β-silicon nitride (space group P6$_{3}$/m), P$_\text{Si}$–C$_\text{N}$, charge 0, C1 symmetry, local vibrational mode: the 2nd highest of 2, mostly of atoms other than the defect's P and C, in a phonon gap / r2SCAN meta-GGA (remark: its lab check passed, but had no case like this) / Δω$_{harm}$ (¹⁴N → ¹⁵N at an N site 1.69 Å from the defect P) -15.2 1/cm
wurtzite-type GaN with indium substituted on 16.7% of the cation sites, (0001) film, in-plane biaxial strain +1%, a single quasi-random Ga$_{40}$In$_{8}$N$_{48}$ configuration / r²SCAN+rVV10 / unit-cell volume per cation site 24.20 Å³ / ratio of lattice constants c/a 1.600 / average internal parameter u 0.3800 / mean of the two in-plane normal stresses (positive in tension) 3.9 GPa
interstitial H at the coincidence interface of RuAl(110) with Ta-terminated WC-type TaN(0001), one solute atom per 1.51 nm², matched at 6:10 surface cells, rotated by 24.7°, TaN strained by 1.6% and -0.5% / RPBE (remark: the same calculation in r2SCAN missed its lab check; an idealized interface, with no sites tried inside the TaN; the conductor would break within itself first) / change in ideal work of separation per segregant atom, Rice-Wang thermodynamic model, segregant on the RuAl fracture surface (negative if embrittling) -0.65 eV
NH$_{2}$ on anatase TiO$_{2}$(101) with a fluorinated surface of 5.2 terminal F and 5.2 bridging F per nm², intact molecule, surface coverage 0.86 nm^-2 / RPBE-D3//r²SCAN+rVV10 (remark: not checked against measurements) / adsorption energy E$_{ads}$ (negative = exothermic) -0.38 eV
Ge-substituted InAs (F-43m, 3.12% Ge occupancy on the In site, 5.6×10²⁰ cm⁻³), ordered doping with neutral centers, lattice parameters constrained to undoped r2SCAN+rVV10 values, excluding spin-orbit coupling / LAK on r²SCAN geometries (remark: the same calculation in HSE06 missed its lab check) / optical band gap widening of the undoped host with the same number of electrons in the rigid-band model 1.291 eV / optical mass for the same number of electrons added to the frozen bands of the undoped host 0.251 m_e / unscreened ħω_p (undoped host, rigid bands, same electron concentration) 1.75 eV
gaseous ZnF2, name: zinc difluoride / B2GP-PLYP-D3(BJ)//ωB97X-D3(BJ) / vertical ionization energy 13.75 eV
a-Al$_{2}$O$_{3}$ between molybdenum (110) contacts, O atom (bonded to 2 Al at 1.67 to 1.70 Å with an angle of 149°; 5.4 Å into the amorphous Al2O3 from the electrode's outer plane) in a stack / PBEsol ΔSCF on r²SCAN geometries (remark: atoms' shifts narrowly missed their lab check; one small model of the interface; the stack has a lower, rebuilt form; the oxide's binding energies are probably too high) / O 1s BE (vs. E$_{F}$, calibrated to one measured line) 530.80 eV
a-SiO$_{2}$ (4.1 OH/nm²), C atom (in CH3; bonded to 3 H, and to Si of the surface) of reacted AlMe3 (split into C2H6Al (on O) and CH3 (on Si)), adsorbate coverage of 0.69 per nm² / PBEsol ΔSCF on r²SCAN+rVV10 geometries (remark: not checked against measurements; one small patch, and a learned potential made the glass; the surface is metastable, as it has a lower form; other products may be lower) / shift in C 1s binding energy from that of C bonded to 3 H and Al in gaseous trimethylaluminum (TMA) 1.05 eV
anatase-phase TiO$_{2}$ in which hafnium replaces 1 of the titanium atoms in 8 formula units, (101) film at +2% biaxial strain, space group P1, the ideal anatase cell's axes, single domain at 0 K and fixed strain / DFT-LDA (remark: the same calculation in r2SCAN+rVV10 missed its lab check; the cell is polar, so this may be a frozen ferroelectric's response) / Tr(ε$_{static}$)/3 132 / static k value in the film thickness direction 45.0 / static relative permittivity along the a axis 50.6 / b-axis static k value 316 / static permittivity ε$_{c}$ 27.8
gas-phase silylation reaction CuCl + SiHCl$_{3}$ → Cu(SiCl$_{3}$) + HCl / transition-state theory with Eckart tunneling on PBE0-D3(BJ)//ωB97X-D3(BJ) (remark: not checked against measurements) / log₁₀ of the rate coefficient in cm³ molecule⁻¹ s⁻¹ at 100 °C in the high-pressure limit -23.9 / log₁₀ of the rate coefficient in cm³ molecule⁻¹ s⁻¹ at 200 °C in the high-pressure limit -21.5 / log₁₀ of the rate coefficient in cm³ molecule⁻¹ s⁻¹ at 300 °C in the high-pressure limit -20.0 / log₁₀ of the rate coefficient in cm³ molecule⁻¹ s⁻¹ at 400 °C in the high-pressure limit -18.9
reaction Ta((CH3)3CN)(N(CH3)2)(NH2)* → Ta((CH3)3CN)(N(CH3)2)* + NH2* on N-terminated ε-TaN(10-11) / harmonic transition-state theory on RPBE//rev-vdW-DF2 / log10 of the forward rate coefficient in s⁻¹ at 200 °C 4.7 / log10 of the forward rate coefficient in s⁻¹ at 300 °C 6.2 / log10 of the forward rate coefficient in s⁻¹ at 400 °C 7.3 / log10 of the reverse rate coefficient in s⁻¹ per surface site at 300 °C, for unit coverages of the reacting species 5.3
the gas-phase dissociative ionization e⁻ + BH2(iPr) → BH(iPr) + H⁺ + 2 e⁻ / r²SCAN-D4//ωB97X-D3(BJ) (remark: not checked against measurements) / thermochemical threshold at 0 K 17.84 eV